Simulation summary

Compound; Symmetry; Method; B_0 [GPa]
In2AgCo2Sc5; P4/mbm; r²SCAN; 83
RhAcLi2H8; P-3m1; r²SCAN; 52
AlZn3Ni2La2; Cm; r²SCAN; 78
CuPt3B; C2/m; r²SCAN; 203